ordered LaSb0.5As0.5 [I41/amd]
functional: r²SCAN
shear modulus of elasticity: 38 GPa
Young's modulus: 94 GPa